Calculated properties

r2SCAN gives AcThPO2 [No. 156] a theoretical density of 8.36 g/cm^3, a signed distance to the hull of all other phases (positive above) of 110 meV/atom and an atomization energy per atom of 6.81 eV/atom. r2SCAN+rVV10 gives La2CoN2 [No. 139] a theoretical density of 7.11 g/cm^3, a signed distance to the hull of all other phases (positive above) of 57 meV/atom, an atomization energy per atom of 5.83 eV/atom and a DOS at the Fermi level of 0.33 per eV per atom. r2SCAN+U predicts that MnFeSbO6 [No. 14] has a theoretical density of 5.75 g/cm^3 and a signed distance to the hull of all other phases (positive above) of 28 meV/atom. r2SCAN predicts that BaNi9 [No. 147] has a theoretical density of 7.26 g/cm^3, a signed distance to the hull of all other phases (positive above) of 31 meV/atom, an atomization energy per atom of 4.36 eV/atom and a DOS at the Fermi level of 1.11 per eV per atom. r2SCAN gives CuAgC [No. 164] a theoretical density of 8.01 g/cm^3, a signed distance to the hull of all other phases (positive above) of 688 meV/atom, an atomization energy per atom of 4.11 eV/atom and a DOS at the Fermi level of 0.44 per eV per atom. r2SCAN predicts that Ba2SrSc2O6 [I4/mmm] has a theoretical density of 5.18 g/cm^3, a signed distance to the hull of all other phases (positive above) of -5 meV/atom and an atomization energy per atom of 6.18 eV/atom. r2SCAN gives LuIrO4 [No. 12] a theoretical density of 8.98 g/cm^3, a signed distance to the hull of all other phases (positive above) of 90 meV/atom and an atomization energy per atom of 5.82 eV/atom. r2SCAN predicts that Ca4TiO2S4 [No. 139] (nonmagnetic calculation) has a theoretical density of 2.99 g/cm^3 and an atomization energy per atom of 5.41 eV/atom. r2SCAN predicts that Mg3W5Ag2 [No. 74] has a theoretical density of 11.91 g/cm^3, a signed distance to the hull of all other phases (positive above) of 71 meV/atom, an atomization energy per atom of 5.09 eV/atom and a DOS at the Fermi level of 0.34 per eV per atom. r2SCAN gives Ba4CoS5 [No. 129] a theoretical density of 4.37 g/cm^3, a signed distance to the hull of all other phases (positive above) of 26 meV/atom, an atomization energy per atom of 4.78 eV/atom and a DOS at the Fermi level of 0.09 per eV per atom. r2SCAN predicts that K2O [I41/amd] has a theoretical density of 1.78 g/cm^3, a signed distance to the hull of all other phases (positive above) of 89 meV/atom and an atomization energy per atom of 2.59 eV/atom. As measured, K2O (Fm-3m) has a density of 2.3 g/cm³ (298 K) and a cohesive energy of 789 kJ/mol, or 2.7258 eV per atom (atomization enthalpy from thermochemical formation enthalpies). r2SCAN+rVV10 predicts that alpha-In2Se3 [No. 160] has a theoretical density of 5.22 g/cm^3 and an atomization energy per atom of 3.33 eV/atom. In experiments on In2Se3 (orthorhombic), the density is 5.67 g/cm³. In experiments on In2Se3 (phase not stated), the cohesive energy is 3.05 eV per atom (heats of formation).